First-principles data

With r2SCAN + spin-orbit coupling, we obtain for orthorhombic GaSbS3 (space group Pnma, #62) a undoped carriers of each sign (900 K) of 8.7e+15 per cm³.

Calculations on cubic Pt3In7 (space group Im-3m, #229) with HSE06 + spin-orbit coupling yield a undoped carriers of each sign (300 K) of 2.1e+21 per cm³, a undoped carriers of each sign (600 K) of 2.1e+21 per cm³ and a undoped carriers of each sign (900 K) of 2.1e+21 per cm³.

Calculations on Ag2HgGeTe2Se2 (space group C2) with r2SCAN + spin-orbit coupling (remark: The undoped crystal's own electrons and holes change the coefficient by 10 μV/K or more up to 10¹⁸ per cm³ at 300 K, up to 10¹⁹ at 600 K and up to 10²⁰ at 900 K, and the second set's often at heavier doping and lower temperature too. Those values, of which some even have their sign reversed, hang on the gap, and on giving electrons and holes the same relaxation time. r2SCAN usually makes a gap too narrow. HSE06 gives these bands a gap of 0.46 eV) yield a undoped carriers of each sign (300 K) of 1.5e+17 per cm³, a undoped carriers of each sign (600 K) of 2.3e+18 per cm³ and a undoped carriers of each sign (900 K) of 1e+19 per cm³.

With HSE06 + spin-orbit coupling, we obtain for Ag4Bi3InS8 (space group R-3m) a undoped carriers of each sign (300 K) of 1.8e+18 per cm³, a undoped carriers of each sign (600 K) of 1e+19 per cm³ and a undoped carriers of each sign (900 K) of 2.5e+19 per cm³.

Calculations on monoclinic Sr2Ag2ZrS5 (space group C2/m, #12) with r2SCAN + spin-orbit coupling (remark: The undoped crystal's own electrons and holes change the coefficient by 10 μV/K or more up to 10¹⁸ per cm³ at 600 K and up to 10¹⁹ at 900 K, and the second set's often at heavier doping and lower temperature too. Those values, of which some even have their sign reversed, hang on the gap, and on giving electrons and holes the same relaxation time. r2SCAN usually makes a gap too narrow. HSE06 gives these bands a gap of 1.16 eV) yield a undoped carriers of each sign (300 K) of 1.4e+14 per cm³, a undoped carriers of each sign (600 K) of 1.7e+17 per cm³ and a undoped carriers of each sign (900 K) of 2.5e+18 per cm³.

Calculations on orthorhombic Na2PdSe2 (space group Cmc21, #36) with r2SCAN + spin-orbit coupling (remark: The undoped crystal's own electrons and holes change the coefficient by 10 μV/K or more up to 10¹⁹ per cm³ at 900 K, and the second set's often at heavier doping and lower temperature too. Those values, of which some even have their sign reversed, hang on the gap, and on giving electrons and holes the same relaxation time. r2SCAN usually makes a gap too narrow. HSE06 gives these bands a gap of 1.54 eV) yield a undoped carriers of each sign (600 K) of 3.6e+16 per cm³ and a undoped carriers of each sign (900 K) of 1.4e+18 per cm³.

Calculations on orthorhombic K2SiAs2 (space group Ibam, #72) with r2SCAN + spin-orbit coupling yield a undoped carriers of each sign (900 K) of 5.9e+16 per cm³.

With r2SCAN + spin-orbit coupling, we obtain for Ag2GaBO4 (space group I-4) (remark: The undoped crystal's own electrons and holes change the coefficient by 10 μV/K or more up to 10¹⁸ per cm³ at 600 K and up to 10¹⁹ at 900 K, and the second set's often at heavier doping and lower temperature too. Those values, of which some even have their sign reversed, hang on the gap, and on giving electrons and holes the same relaxation time. r2SCAN usually makes a gap too narrow. HSE06 gives these bands a gap of 2.03 eV) a undoped carriers of each sign (600 K) of 4.2e+16 per cm³ and a undoped carriers of each sign (900 K) of 1.3e+18 per cm³.

With HSE06 + spin-orbit coupling, we obtain for γ-MnP4 a undoped carriers of each sign (900 K) of 1.3e+16 per cm³.

Calculations on rhombohedral SnP2Se3S3 (space group R3, #146) with r2SCAN + spin-orbit coupling (remark: The undoped crystal's own electrons and holes change the coefficient by 10 μV/K or more up to 10¹⁸ per cm³ at 900 K, and the second set's often at heavier doping and lower temperature too. Those values hang on the gap, and on giving electrons and holes the same relaxation time. r2SCAN usually makes a gap too narrow. HSE06 gives these bands a gap of 1.51 eV) yield a undoped carriers of each sign (600 K) of 5.2e+15 per cm³ and a undoped carriers of each sign (900 K) of 3.9e+17 per cm³.

With r2SCAN + spin-orbit coupling, we obtain for monoclinic Ag2As3 (space group C2/m, #12) (remark: The undoped crystal's own electrons and holes change the coefficient by 10 μV/K or more up to 10¹⁹ per cm³ at 600 K and up to 10²⁰ at 900 K, and the second set's often at heavier doping and lower temperature too. Those values, of which some even have their sign reversed, hang on the gap, and on giving electrons and holes the same relaxation time. r2SCAN usually makes a gap too narrow. HSE06 gives these bands a gap of 0.75 eV) a undoped carriers of each sign (300 K) of 1.1e+16 per cm³, a undoped carriers of each sign (600 K) of 1.9e+18 per cm³ and a undoped carriers of each sign (900 K) of 1.3e+19 per cm³.

With HSE06 + spin-orbit coupling, we obtain for monoclinic Bi4Se5S (space group C2/m, #12) a undoped carriers of each sign (300 K) of 3.9e+18 per cm³, a undoped carriers of each sign (600 K) of 2.3e+19 per cm³ and a undoped carriers of each sign (900 K) of 6.2e+19 per cm³.

With r2SCAN + spin-orbit coupling, we obtain for cubic HoAs (space group Fm-3m, #225) (remark: The undoped crystal's own electrons and holes change the coefficient by 10 μV/K or more up to 10²⁰ per cm³ at 300 K, up to 10²¹ at 600 K and up to 10²¹ at 900 K, and the second set's often at heavier doping and lower temperature too. Those values, of which some even have their sign reversed, hang on the overlap, and on giving electrons and holes the same relaxation time. r2SCAN can close a real gap. In the DFT code and without spin-orbit coupling, HSE06 gives these bands no gap) a undoped carriers of each sign (300 K) of 3.3e+20 per cm³, a undoped carriers of each sign (600 K) of 3.5e+20 per cm³ and a undoped carriers of each sign (900 K) of 3.7e+20 per cm³.

Calculations on cobaltite (CoAsS) with r2SCAN + spin-orbit coupling (remark: The undoped crystal's own electrons and holes change the coefficient by 10 μV/K or more up to 10¹⁸ per cm³ at 900 K, and the second set's often at heavier doping and lower temperature too. Those values hang on the gap, and on giving electrons and holes the same relaxation time. r2SCAN usually makes a gap too narrow. HSE06 gives these bands a gap of 1.73 eV) yield a undoped carriers of each sign (600 K) of 1.2e+16 per cm³ and a undoped carriers of each sign (900 K) of 9.1e+17 per cm³.

With r2SCAN + spin-orbit coupling, we obtain for monoclinic AlAsS3 (space group C2/m, #12) (remark: The undoped crystal's own electrons and holes change the coefficient by 10 μV/K or more up to 10¹⁸ per cm³ at 900 K, and the second set's often at heavier doping and lower temperature too. Those values hang on the gap, and on giving electrons and holes the same relaxation time. r2SCAN usually makes a gap too narrow. HSE06 gives these bands a gap of 1.98 eV) a undoped carriers of each sign (900 K) of 5.4e+16 per cm³.

Calculations on orthorhombic Mg2PdO4 (space group Imma, #74) with r2SCAN + spin-orbit coupling (remark: The undoped crystal's own electrons and holes change the coefficient by 10 μV/K or more up to 10¹⁹ per cm³ at 900 K, and the second set's often at heavier doping and lower temperature too. Those values hang on the gap, and on giving electrons and holes the same relaxation time. r2SCAN usually makes a gap too narrow. HSE06 gives these bands a gap of 2.47 eV) yield a undoped carriers of each sign (600 K) of 8.6e+15 per cm³ and a undoped carriers of each sign (900 K) of 5.7e+17 per cm³.

Calculations on orthorhombic CaIrIn4 (space group Pmma, #51) with HSE06 + spin-orbit coupling yield a undoped carriers of each sign (300 K) of 3.4e+21 per cm³, a undoped carriers of each sign (600 K) of 3.4e+21 per cm³ and a undoped carriers of each sign (900 K) of 3.4e+21 per cm³.

Calculations on AgPdRhO4 (space group Imma) with r2SCAN + spin-orbit coupling (remark: The undoped crystal's own electrons and holes change the coefficient by 10 μV/K or more up to 10¹⁸ per cm³ at 300 K, up to 10²⁰ at 600 K and up to 10²¹ at 900 K, and the second set's often at heavier doping and lower temperature too. Those values, of which some even have their sign reversed, hang on the gap, and on giving electrons and holes the same relaxation time. r2SCAN usually makes a gap too narrow. HSE06 gives these bands a gap of 1.21 eV) yield a undoped carriers of each sign (300 K) of 3.5e+17 per cm³, a undoped carriers of each sign (600 K) of 1.8e+19 per cm³ and a undoped carriers of each sign (900 K) of 1.1e+20 per cm³.

With r2SCAN + spin-orbit coupling, we obtain for orthorhombic TaB (space group Cmcm, #63) (remark: The undoped crystal's own electrons and holes change the coefficient by 10 μV/K or more up to 10²¹ per cm³ at 300 K, up to 10²¹ at 600 K and up to 10²¹ at 900 K, and the second set's often at heavier doping and lower temperature too. Those values, of which some even have their sign reversed, hang on the overlap, and on giving electrons and holes the same relaxation time. r2SCAN can close a real gap. HSE06 gives these bands no gap) a undoped carriers of each sign (300 K) of 2.9e+21 per cm³, a undoped carriers of each sign (600 K) of 3e+21 per cm³ and a undoped carriers of each sign (900 K) of 3e+21 per cm³.

With HSE06 + spin-orbit coupling, we obtain for TiCoP (space group Pnma) a undoped carriers of each sign (300 K) of 2.3e+20 per cm³, a undoped carriers of each sign (600 K) of 3.6e+20 per cm³ and a undoped carriers of each sign (900 K) of 5.7e+20 per cm³.

With r2SCAN + spin-orbit coupling, we obtain for triclinic In2SiS3 (space group P-1, #2) (remark: The undoped crystal's own electrons and holes change the coefficient by 10 μV/K or more up to 10¹⁸ per cm³ at 900 K, and the second set's often at heavier doping and lower temperature too. Those values hang on the gap, and on giving electrons and holes the same relaxation time. r2SCAN usually makes a gap too narrow. HSE06 gives these bands a gap of 1.02 eV) a undoped carriers of each sign (600 K) of 2.9e+16 per cm³ and a undoped carriers of each sign (900 K) of 7.2e+17 per cm³.

Calculations on Cu2SiS3 (space group Cmc21) with r2SCAN + spin-orbit coupling yield a undoped carriers of each sign (900 K) of 1.7e+16 per cm³.

Calculations on orthorhombic Pb3TiO6 (space group Cmc21, #36) with r2SCAN + spin-orbit coupling (remark: The undoped crystal's own electrons and holes change the coefficient by 10 μV/K or more up to 10¹⁸ per cm³ at 900 K, and the second set's often at heavier doping and lower temperature too. Those values hang on the gap, and on giving electrons and holes the same relaxation time. r2SCAN usually makes a gap too narrow. HSE06 gives these bands a gap of 1.93 eV) yield a undoped carriers of each sign (900 K) of 7.8e+16 per cm³.

Calculations on chalcopyrite CuGaTe2 (space group I-42d, #122) with r2SCAN + spin-orbit coupling (remark: The undoped crystal's own electrons and holes change the coefficient by 10 μV/K or more up to 10¹⁹ per cm³ at 900 K, and the second set's often at heavier doping and lower temperature too. Those values hang on the gap, and on giving electrons and holes the same relaxation time. r2SCAN usually makes a gap too narrow. HSE06 gives these bands a gap of 1.18 eV) yield a undoped carriers of each sign (600 K) of 3.7e+16 per cm³ and a undoped carriers of each sign (900 K) of 8.2e+17 per cm³.